- TaNbIr6 (space group P-6m2), 1 + 1 superlattice: LAK (remark: doubtful: it includes the strain energy of another functional's geometry) formation enthalpy -0.73 eV/atom
- orthorhombic Sc6AsPS4 (space group Pmmm), superlattice, 1/1 stacking: DFT (r2SCAN) density of states within about 0.4 eV of the Fermi energy 0.436 states/eV per atom